a-Ga-Zn-O (cation ratio Ga:Zn = 5:1), Ga atom (bonded to 4 O; 2.39 Å from the defect) at interstitial H (charge +1; as a hydroxyl; nearest metals Ga at 2.4 Å, Zn at 2.6 Å, Ga at 2.6 Å, Zn at 3.1 Å and Ga at 3.1 Å)
functional: HSE06 on r2SCAN geometries
remark: such values missed their lab check; a learned potential made the glass; includes a lasting rearrangement of the glass
C_Q(⁷¹Ga): 28.5 MHz

a-In-Ga-O (cation ratio In:Ga = 1:2), Ga atom (bonded to 4 O at 1.80 to 1.87 Å) (the lower in coupling of 2 such), defect-free, melt-quenched sample 8
functional: LAK on r2SCAN geometries
remark: such values missed their lab check; a learned potential made the glass
C_Q(⁷¹Ga): 13.3 MHz

amorphous In-Ga-Zn oxide (In:Ga:Zn = 1:4:1), Ga atom (bonded to 5 O; 3.84 Å from the defect) at an O vacancy holding one H (charge +1; as H on metal; the missing O was bonded to 1 In, 2 Ga and 1 Zn; nearest metals Ga at 1.8 Å, In at 2.3 Å, Ga at 2.8 Å, Zn at 2.9 Å and Zn at 3.2 Å)
functional: HSE06 on r2SCAN geometries
remark: such values missed their lab check; a learned potential made the glass
C_Q(⁷¹Ga): -22.0 MHz

a-InGaZnO₄ obtained at a quenching rate of 3 K ps⁻¹, Ga atom (bonded to 4 O; 3.74 Å from the defect) at an O vacancy (charge 0; the missing O was bonded to 1 In, 1 Ga and 1 Zn; nearest metals Ga at 1.6 Å, Zn at 1.6 Å, In at 1.9 Å, Ga at 3.5 Å and Ga at 3.6 Å)
functional: HSE06 on r2SCAN geometries
remark: such values missed their lab check; a learned potential made the glass
C_Q(⁷¹Ga): -26.6 MHz